Simulation summary

With r2SCAN, we obtain for ZnO(0001) with a VIr3 overlayer an interface energy of 1.69 J/m².
With r2SCAN+rVV10 with HSE06 band edges, we obtain for GeTe(110) (Fm-3m)/TiCoSb(110) (F-43m) a valence offset (film less substrate) of 0.79 eV and a conduction offset (film less substrate) of -0.33 eV.
Calculations on the B-terminated aluminium diboride-structured ZrB2(0001)–Zr(0001) interface with r2SCAN+rVV10 yield a work of separation of 8.29 J/m², a work of adhesion (at most twice the metal's surface energy) of 3.90 J/m², a contact angle of 0 degrees and a spacing of 1.71 Å.
Calculations on W5Si3 on InP(110) with r2SCAN yield an interface energy of 1.55 J/m².